Calculated properties

Crystal  Symmetry  Theory  Result
K3CaV2O8  #12  DFT (r2SCAN)  mean Bader basin volume (K) 19.4 Å³; mean Bader basin volume (Ca) 11.7 Å³; mean Bader basin volume (V) 7.5 Å³; mean Bader basin volume (O) 17.4 Å³
Hg5In2Se8  I-4m2  r2SCAN+rVV10  mean Bader basin volume (Hg) 26.2 Å³; mean Bader basin volume (In) 21.2 Å³; mean Bader basin volume (Se) 31.8 Å³
MgPt3Zn2  #65  DFT (r2SCAN)  mean Bader basin volume (Mg) 5.0 Å³; mean Bader basin volume (Pt) 20.5 Å³; mean Bader basin volume (Zn) 10.4 Å³
SrIrPdGe2  P4/nmm  DFT (r2SCAN)  mean Bader basin volume (Sr) 17.4 Å³; mean Bader basin volume (Ir) 24.7 Å³; mean Bader basin volume (Pd) 20.6 Å³; mean Bader basin volume (Ge) 17.0 Å³
BaCaAu10  #47  DFT (r2SCAN)  mean Bader basin volume (Ba) 24.9 Å³; mean Bader basin volume (Ca) 14.9 Å³; mean Bader basin volume (Au) 21.7 Å³
La2NiZn5  #63  DFT (r2SCAN)  mean Bader basin volume (La) 22.9 Å³; mean Bader basin volume (Ni) 21.4 Å³; mean Bader basin volume (Zn) 18.2 Å³
Sr2AgZn3Sn4  #115  DFT (r2SCAN)  mean Bader basin volume (Sr) 20.7 Å³; mean Bader basin volume (Ag) 23.7 Å³; mean Bader basin volume (Zn) 19.8 Å³; mean Bader basin volume (Sn) 30.3 Å³
Fr3CrF7  #55  r2SCAN+U  mean Bader basin volume (Fr) 38.7 Å³; mean Bader basin volume (Cr) 6.3 Å³; mean Bader basin volume (F) 15.6 Å³
HfAg2  #139  DFT (r2SCAN)  mean Bader basin volume (Hf) 15.3 Å³; mean Bader basin volume (Ag) 20.0 Å³
Ba2ZnO3  C2/c  DFT (r2SCAN)  mean Bader basin volume (Ba) 23.7 Å³; mean Bader basin volume (Zn) 10.8 Å³; mean Bader basin volume (O) 15.4 Å³
Sc6IrBi2  #189  DFT (r2SCAN)  mean Bader basin volume (Sc) 13.9 Å³; mean Bader basin volume (Ir) 41.9 Å³; mean Bader basin volume (Bi) 42.2 Å³
SrYMg2Au4  #166  DFT (r2SCAN)  mean Bader basin volume (Sr) 19.8 Å³; mean Bader basin volume (Y) 15.4 Å³; mean Bader basin volume (Mg) 7.1 Å³; mean Bader basin volume (Au) 33.2 Å³
Cs4ZnP2  #166  r2SCAN+rVV10  mean Bader basin volume (Cs) 41.7 Å³; mean Bader basin volume (Zn) 23.3 Å³; mean Bader basin volume (P) 45.4 Å³
AgAu  #59  DFT (r2SCAN)  mean Bader basin volume (Ag) 16.2 Å³; mean Bader basin volume (Au) 18.7 Å³
NiSeCl  #59  r2SCAN+rVV10  mean Bader basin volume (Ni) 10.1 Å³; mean Bader basin volume (Se) 22.4 Å³; mean Bader basin volume (Cl) 25.0 Å³
TaNbW2B4  Pmm2  DFT (r2SCAN)  mean Bader basin volume (Ta) 11.8 Å³; mean Bader basin volume (Nb) 11.8 Å³; mean Bader basin volume (W) 14.0 Å³; mean Bader basin volume (B) 8.7 Å³